Calculated properties

We ran GGA-PBE on the (11-20) surface of InAlPAs (R3m) (4.1 Å film) and found that its surface energy is 0.4 J/m2.

When LaCoSi (100) (P4/nmm) (thickness t = 4.0 Å) is calculated with MACE-MPA-0 (machine-learned potential), the surface energy is 1.2 J/m2.

When the (110) surface of beta-HgS (F-43m) (22.9 Å film) is calculated with r²SCAN, the surface energy is 0.2 J/m2.

When Ga$_2$AlP$_2$Sb (100) (I$\bar{4}$m2) (thickness t = 6.1 Å) is calculated with GGA-PBE, the surface energy is 0.7 J/m2.

We ran LDA on TiNiGe (001) (Pnma) (thickness t = 10.6 Å) (remark: doubtful: it includes the strain energy of another functional's geometry) and found that its surface energy is 2.8 J/m2.

When the (001) surface of MnP-type NiSi (Pnma) (5.5 Å film) is calculated with MACE-MPA-0 (machine-learned potential), the surface energy is 1.8 J/m2.

When ZrTi$_7$N$_4$ (010) (Amm2) (thickness t = 7.0 Å) is calculated with PET-OMAD-S (machine-learned potential), the surface energy is 2.2 J/m2.

When the (11-20) surface of NaFeO2 (R-3m) (8.6 Å film) is calculated with LDA, the surface energy is 1.4 J/m2.

We ran PET-OMAD-S (machine-learned potential) on PtPdSe$_4$ (001) (P2$_1$/c) (thickness t = 5.9 Å) and found that its surface energy is 0.4 J/m2.

We ran SevenNet-l3i5 (machine-learned potential) on the (110) surface of rock-salt LaTe (Fm-3m) (9.0 Å film) and found that its surface energy is 0.6 J/m2.

We ran MACE-MPA-0 (machine-learned potential) on NaNbS$_2$ (10$\bar{1}$0) (P6$_3$/mmc) (thickness t = 8.9 Å) and found that its surface energy is 0.9 J/m2.

We ran MS2 on the (11-20) surface of wurtzite GaP (P63mc) (7.8 Å film) (remark: doubtful: it includes the strain energy of another functional's geometry) and found that its surface energy is 0.8 J/m2. In experiments on GaP (F-43m), the surface energy is 0.94 J/m² ((110) face, fracture energy, fracture experiments).

When GeSi$_4$C (11$\bar{2}$0) (P3m1) (thickness t = 7.2 Å) is calculated with MS2 (remark: doubtful: it includes the strain energy of another functional's geometry), the surface energy is 1.0 J/m2.

We ran LDA on zinc-blende cadmium telluride (110) (thickness t = 7.0 Å) (remark: doubtful: it includes the strain energy of another functional's geometry) and found that its surface energy is 0.3 J/m2.

We ran PET-MAD-S 1.6 (machine-learned potential) on Ga$_2$PAs (11$\bar{2}$0) (P3m1) (thickness t = 7.8 Å) and found that its surface energy is 0.7 J/m2.

We ran PET-OMat-S (machine-learned potential) on Na$_5$Cl$_3$I$_2$ (100) (C2/m) (thickness t = 18.4 Å) and found that its surface energy is 0.2 J/m2.

We ran PET-OMAD-S (machine-learned potential) on In$_2$Ga$_2$AlP$_5$ (11$\bar{2}$0) (R3m) (thickness t = 4.0 Å) and found that its surface energy is 0.7 J/m2.

When CeNi$_2$SiGe (100) (I4mm) (thickness t = 6.1 Å) is calculated with GGA-PBE, the surface energy is 1.6 J/m2.

When the (10-11) surface of Sn4As3 (R-3m) (10.6 Å film) is calculated with GGA-PBEsol, the surface energy is 0.6 J/m2.

When Ni$_2$PI (100) (Pmn2$_1$) (thickness t = 3.5 Å) is calculated with r²SCAN+rVV10 (remark: doubtful: it includes the strain energy of another functional's geometry), the surface energy is 0.4 J/m2.

When the (11-20) surface of wurtzite AlP (P63mc) (5.8 Å film) is calculated with LDA, the surface energy is 1.1 J/m2.

We ran LDA on Fe$_2$Ni (110) (Cmme) (thickness t = 4.6 Å) (remark: doubtful: it includes the strain energy of another functional's geometry) and found that its surface energy is 3.3 J/m2.

We ran PET-OMAD-S (machine-learned potential) on W$_2$GeSi$_3$ (010) (Amm2) (thickness t = 9.2 Å) and found that its surface energy is 2.1 J/m2.

When FeB-type hafnium monosilicide (100) (Pnma) (thickness t = 10.2 Å) is calculated with MACE-MPA-0 (machine-learned potential), the surface energy is 2.3 J/m2.